amorphous Al2O3 with 7.2 OH per nm², reaction O-H* + Mo(NMe2)4 → O-Mo(NMe2)3* + HNMe2 (Mo(NMe2)4 = tetrakis(dimethylamido)molybdenum) at a full inhibitor layer of bis(dimethylamino)dimethylsilane (bound by SiMe2(NMe2)2 + H* → SiC4H12N* + C2H7N; 1.8 per nm²), less one molecule per cell,, 1.11 nm² cell, gas at 10 Pa by transition-state theory on optB88-vdW//r2SCAN+rVV10 (remark: not checked against measurements; an unconfirmed saddle; one patch of a glass that a learned potential made; the slab has a lower form; with estimated vibrations) -> log10 of the reverse rate constant in s⁻¹ at 250 °C 7.6, log10 of the reactive uptake coefficient at 250 °C -1.1
bare W(110), reaction Si(OH)(OtBu)3 → C12H27O4Si* + H* (by C-H scission; Si(OH)(OtBu)3 = tris(tert-butoxy)(hydroxy)silane), 1.13 nm² cell, gas at 10 Pa by transition-state theory on r2SCAN+rVV10 (remark: this method missed its lab check on sticking probabilities; crowded by its periodic images; with estimated vibrations) -> log10 of the reverse rate constant in s⁻¹ at 250 °C 1.6, log10 of the reactive uptake coefficient at 250 °C 0.0
hydroxylated h-La2O3(0001) with 10.0 OH nm⁻², reaction OH* + aniline → NHPh* + H2O, 1.20 nm² supercell, gas pressure 10 Pa by transition-state theory on ωB97M-V//r2SCAN+rVV10 (remark: r2SCAN+rVV10 missed its lab check on sticking probabilities; the slab has a lower form; the surface has many forms, and lower ones may exist) -> log10 of the reverse rate constant in s⁻¹ at 250 °C 13.0, log10 of the reactive uptake coefficient at 250 °C -7.2
bare ruthenium(0001), reaction C4H7O2* → C4H7O* + O* at a full inhibitor layer of butanoic acid (bound by nPrCOOH → C4H7O2* + ½ H2; 6.3 per nm²), cell footprint 1.57 nm² by transition-state theory on r2SCAN+rVV10 (remark: this method missed its lab check on layers' densities and losses; the products may lie far above their lowest places) -> log10 of the reverse rate constant in s⁻¹ at 250 °C 9.5
bare copper(111), reaction Hf(OiPr)4 → Hf(OiPr)3* + OiPr* (Hf(OiPr)4 = tetraisopropoxohafnium) at a full inhibitor layer of acetylacetone (enol) (bound by Hacac → C5H7O2* + ½ H2; 2.7 per nm²), 1.48 nm² supercell, gas pressure 10 Pa by transition-state theory on r2SCAN+rVV10 (remark: not checked against measurements; a product has no bond to the surface, and might desorb; an unconfirmed saddle; includes a rearrangement of the surface; the inhibitors move aside, over an unknown barrier; with estimated vibrations) -> log10 of the reverse rate constant in s⁻¹ at 250 °C 0.3
amorphous SiO2 surface bearing 4.1 OH groups per nm², reaction [C2F3O2]* + Ru(EtCp)2 → EtCp* + [C2F3O2]Ru(EtCp) (Ru(EtCp)2 = bis(ethylcyclopentadienyl)ruthenium) at a full inhibitor layer of CF3COOH (bound by CF3COOH + OH* → C2O2F3* + H2O; 3.4 per nm²), 1.45 nm² supercell, gas pressure 10 Pa by transition-state theory on rev-vdW-DF2//r2SCAN+rVV10 (remark: not checked against measurements; from a constrained structure, not a true saddle; one patch of a glass that a learned potential made; the slab has a lower form; with estimated vibrations) -> log10 of the reverse rate constant in s⁻¹ at 250 °C 6.2, log10 of the reactive uptake coefficient at 250 °C -34.4
bare Mo(110), reaction Mo(PhEt)2 → C16H19Mo* + H* (by C-H scission; Mo(PhEt)2 = bis(ethylbenzene)molybdenum), 1.12 nm² cell, gas at 10 Pa by transition-state theory on rev-vdW-DF2//r2SCAN+rVV10 (remark: this method missed its lab check on sticking probabilities; a lower path may exist; crowded by its periodic images) -> log10 of the reverse rate constant in s⁻¹ at 250 °C 0.3
amorphous Si3N4 with 4.3 NH2 and 4.3 NH per nm², reaction N-H* + TaCl5 → N-TaCl4* + HCl, 1.16 nm² cell, gas at 10 Pa by transition-state theory on ωB97M-V//r2SCAN+rVV10 (remark: r2SCAN+rVV10 missed its lab check on sticking probabilities; its edge-sharing tetrahedra may be unusually reactive; one patch of a glass that a learned potential made; the adsorbed by-product has given its proton to another atom; the slab has a lower form) -> log10 of the reverse rate constant in s⁻¹ at 250 °C 8.7